DFT results

At the r²SCAN+rVV10 level, B substituting for C (next to 3 Si and 1 Ti) in NbTi2Si2C5 in P3m1 (1 in 15) shows a N(E) within ~0.4 eV of E_F of 0.264 states/eV per atom.
According to WC, Al3C in R-3m has a N(E) within ~0.4 eV of E_F of 0.244 states/eV per atom.
According to rMS-RPBEl, gallium-site lithium (Li_{Ga}) in ZrTiZnGa in I-4m2 (12.5% Li doping) has a N(E) within ~0.4 eV of E_F of 0.765 states/eV per atom.
At the HSE06 level, Ag9AuSn4 in P1 (far configuration) shows a N(E) within ~0.4 eV of E_F of 0.263 states/eV per atom.